Simulation summary

Within ωB97M-V/SMD//B3LYP-D4, the reaction Al(OH)2(H2O)-NHAl(OH)2(H2O) + CH3COOH (aq, Al-N cleavage, AlN cluster model) (3 added explicit waters, c(etchant) = 1 mol/L, via initial addition of the new group to the metal) (remark: this method missed its lab check; includes the metal's uptake of water; the metal may hold too few waters; forms with a further bridge, which can be much lower, were left out) is found to have an electronic energy of the reactant complex relative to the separated reactants of -105.5 kJ/mol, an electronic energy of the first transition state relative to the separated reactants (Al-O forms and H transfer) of -78.8 kJ/mol, an electronic energy of the intermediate relative to the separated reactants (with the bond whole and a new group other than water on the metal) of -114.2 kJ/mol and an electronic energy of the product complex relative to the separated reactants of -162.7 kJ/mol.
Within ωB97M-V/SMD//B3LYP-D4, the cleavage of the Ta–O bond by HF in water for the TaO(OH)2-OTaO(OH)2 cluster model of Ta2O5 (6 added explicit waters, c(etchant) = 1 mol/L, via initial addition of the new group to the metal) (remark: this method missed its lab check; includes the metal's uptake of water; the metal may hold too few waters; forms with a further bridge, which can be much lower, were left out) is found to have an electronic energy of the reactant complex relative to the separated reactants of -193.4 kJ/mol, an electronic energy of the first transition state relative to the separated reactants (Ta-F forms and 2 H transfers) of -153.3 kJ/mol, an electronic energy of the first intermediate relative to the separated reactants (with the bond whole and a new group other than water on the metal) of -224.0 kJ/mol, an electronic energy of the second transition state relative to the separated reactants (H transfer) of -175.8 kJ/mol, an electronic energy of the second intermediate relative to the separated reactants (with the bond whole and a new group other than water on the metal) of -207.7 kJ/mol and an electronic energy of the third transition state relative to the separated reactants (Ta-O breaks) of -157.5 kJ/mol.